Simulation summary

When hcp-Ru(11-20) with post-deposition-annealed N, 7.5 atoms/nm² placed at random (2-sample average, 80 Å² lateral cell) is calculated with r2SCAN (remark: not checked against measurements), the fraction of reflected electrons that keep their in-plane wavevector is 0.45 and the fraction of electrons reflected into another band is 0.58.
We ran r2SCAN on D022 Al3Ti(112) with one adsorbed F atom per cell (in-plane cell area 110 Å²) (remark: not checked against measurements) and found that its fraction of reflected electrons that keep their in-plane wavevector is 0.68 and its fraction of electrons reflected into another band is 0.31.
When the (100) face of face-centered cubic rhodium with 0.75 monolayer of rhodium adsorbed at random lattice positions (2-sample average, 116 Å² lateral cell) is calculated with r2SCAN (remark: not checked against measurements), the fraction of reflected electrons that keep their in-plane wavevector is 0.37 and the fraction of electrons reflected into another band is 0.46.
When F adatom on bcc Mo(110), one per surface cell (in-plane cell area 112 Å²) is calculated with r2SCAN (remark: not checked against measurements), the fraction of reflected electrons that keep their in-plane wavevector is 0.83 and the fraction of electrons reflected into another band is 0.16.